Computed values

clean Al(111), W atom (in F5W; bonded to 5 F, and to Al of the surface) of the adsorbed product of the step WF6 → WF5* + F*, adsorbate coverage of 0.91 per nm² by r2SCAN ΔSCF on r2SCAN+rVV10 geometries (remark: not checked against measurements; the product may have lower forms; less sure for a transition metal in a compound) -> XPS chemical shift of W 4f7/2 vs. W bonded to 6 F in WF6(g) (adsorbate-free surface work function added) -8.99 eV, tungsten 4f7/2 chemical shift (initial-state part, relative to tungsten bonded to 6 F in WF6 vapour, after adding the work function of the surface without adsorbates) -4.31 eV, final-state (FS) term of the W 4f7/2 CLS (ref. W bound to 6 F in WF6 gas, adsorbate-free surface WF added) -4.68 eV
clean Rh(111), W atom (in F4W; bonded to 4 F, and to Rh of the surface) of the adsorbed product of the step WF5* → WF4* + F* (earlier: WF6 dissociates at its bond to F), adsorbate coverage of 1.01 per nm² by r2SCAN ΔSCF on r2SCAN+rVV10 geometries (remark: not checked against measurements; the product may have lower forms; less sure for a transition metal in a compound) -> XPS chemical shift of W 4f7/2 vs. W bonded to 6 F in WF6(g) (adsorbate-free surface work function added) -6.57 eV, tungsten 4f7/2 chemical shift (initial-state part, relative to tungsten bonded to 6 F in WF6 vapour, after adding the work function of the surface without adsorbates) -2.50 eV, final-state (FS) term of the W 4f7/2 CLS (ref. W bound to 6 F in WF6 gas, adsorbate-free surface WF added) -4.07 eV